DFT results

tetragonal SmSb2O4Cl (#123)
functional: PBEsol
density of electronic states g(E) within roughly 0.2 eV on either side of the Fermi level: 0.740 states/eV per atom
spin polarisation near the Fermi level: 99.95 %
maximum spin magnetic moment on a single atom: 4.959 Bohr magnetons

tetragonal TiPd6Bi (#123)
functional: PBEsol
calculated E_g: 0.00 eV

CdAuF5 (P-1), -0.75% biaxial strain in the (001) plane
functional: r2SCAN
calculated direct band gap: 2.739 eV

Pd5PbP (P4/mmm)
functional: MS2
formation enthalpy: -0.40 eV/atom

tetragonal CrFe5Cu2 (#139)
functional: PET-OMat-S (machine-learned potential)
formation enthalpy: 0.12 eV/atom

orthorhombic K2Au2TiSe4 (#21)
functional: rSCAN
m_h* (harmonic average over directions): 0.562 mₑ
median ħω of optical transitions: 4.209 eV

CdCoO2 (P4/mmm)
functional: MACE-MPA-0 (machine-learned potential)
incompressibility: 163 GPa

trigonal Ti4ZrS10 (#164)
functional: LDA
remark: doubtful: it includes the strain energy of another functional's geometry
formation enthalpy: -1.48 eV/atom